Sr2TiO3F2 [P4/nmm, tetragonal] was studied in r²SCAN, where its theoretical lowest direct band-gap energy E_dir equals 3.476 eV.

Within PBEsol, a neutral Mg vacancy (site 3 of 3) in Mg3Cd5Te8 [Pm] (32-atom cell) (remark: doubtful) is found to have a net spin magnetization integrated over the cell of 0.355 Bohr magnetons and a largest local spin magnetic moment μ_spin of 0.059 Bohr magnetons.

intermetallic Mg4Au3In(10-10) surface [R-3m, rhombohedral] (4.1 Å thick film) was studied in PBEsol, where its vacuum work function equals 3.60 eV.

Within BEEF-vdW, the (010) surface of NiSiSe [Pca21] (11.4 Å film) is found to have an E_vac − E_VBM of 5.47 eV.

Within WC, a neutral gallium-site vacancy in intermetallic Zn2Ga2Al3 [P-1, triclinic] (28-atom supercell) is found to have a density of electronic states g(E) within roughly 0.4 eV on either side of the Fermi level of 0.375 states/eV per atom.

Within MACE-MPA-0 (machine-learned potential), intermetallic Sc2TaCo3 [P4/mmm, tetragonal] is found to have an arithmetic mean of the Voigt and Reuss shear moduli of 61.37 GPa, a VRH Young's modulus of 159.6 GPa, a stiffness matrix element C11 of 244.1 GPa, a stiffness matrix element C12 of 94.51 GPa, a stiffness matrix element C13 of 84.66 GPa and a stiffness matrix element C33 of 192.6 GPa.

RbKNaCuF6 [F-43m, cubic] was studied in LDA+U, where its mean atomic volume equals 13.1 Å³ per atom.

Within HISS, RbBS3 [P21/c] is found to have a theoretical band gap Eg of 4.04 eV.

An iodine atom occupying a sulfur lattice site (site 4 of 4) in 8H-ZnS (3.12% I-doped) was studied in r²SCAN (remark: doubtful: the moment doesn't fit the electron count, so bands are partly filled on this k-mesh), where its net spin magnetization integrated over the cell equals 0.778 Bohr magnetons and its largest local spin magnetic moment μ_spin equals 0.050 Bohr magnetons.

zirconium titanium vanadium nitride (Zr2TiVN4) [R3m, rhombohedral] was studied in r²SCAN, where its ΔEf equals -1.68 eV/atom.

A lithium atom occupying a palladium lattice site (next to 11 Ag and 1 Pd) in intermetallic Pd3Ag13 [Amm2, orthorhombic] (sublattice concentration 1/6) was studied in PET-OMAD-S (machine-learned potential), where its ΔE_sub equals -0.41 eV.

A neutral S vacancy (site 4 of 4) in HfZrNb2S8 [C2/m] (24-atom cell, from the pure elements) was studied in rVV10, where its E_form equals 3.77 eV.

Within BEEF-vdW, a (110)-oriented slab of scandium zirconium nitride (ScZr4N5) (≈10-Å-thick layer, film plane {210} in the underlying cubic frame, outermost N exchanged for P) is found to have a density of electronic states g(E) within roughly 0.2 eV on either side of the Fermi level of 0.369 states/eV per atom.

In the lab, undoped BaZrO3 (cubic perovskite, Pm-3m) shows a band gap of 5.3 eV. Ti substituting for Zr in cubic BaZrO3 [Pm-3m] (1 in 8) was studied in HSE06, where its theoretical widest DOS gap near the Fermi level EF equals 4.213 eV and its theoretical highest occupied to lowest unoccupied eigenvalue gap equals 4.213 eV.

Within LDA, a boron atom occupying a silicon lattice site (site 2 of 5) in SnSi5C6 [Cm, monoclinic] (sublattice concentration 1/15) is found to have a theoretical widest DOS gap near the Fermi level EF of 1.980 eV and a theoretical highest occupied to lowest unoccupied eigenvalue gap of 0.000 eV.

intermetallic Pd2Au8Ag [C2/m, monoclinic] was studied in PET-MAD-S 1.6 (machine-learned potential), where its lowest ω_opt(Γ) (< 0 if imaginary) equals 57.93 cm⁻¹.